When Zr4C3N(01-18) surface in R-3m is calculated with GGA-PBEsol, the γ_surf is 1.72 J/m2.
We ran r2SCAN+rVV10 on Hf8ON2 in C2/m and found that its average volume per atom is 16.6 Å³/atom.
We ran r²SCAN on Pb16AuTi15O48 in I4mm and found that its ρ is 7.78 g/cm³, its decomposition energy (negative if stable) is 28 meV/atom and its cohesive energy of the solid is 5.59 eV atom⁻¹.
We ran r2SCAN+rVV10 on As2Se2S(101) surface in Pnma and found that its γ_surf is 0.25 J/m2.
When the (60-1) surface of TlSb (thallium antimonide) in C2/m is calculated with RPBE, the γ_surf is 0.04 J/m2.
We ran RPBE on YNiBC(111) surface in P4/nmm (slab: large) and found that its RPBE ΔE_ads(*O) is -0.832 eV.
We ran r²SCAN on the (116) surface of Mg2Ni4C in I41/amd (no spin) and found that its γ_surf is 1.69 J/m2.
When A-site-ordered perovskite LaCu3Ru4O12 is calculated with r²SCAN, the G is 91 GPa and the Young modulus is 241 GPa.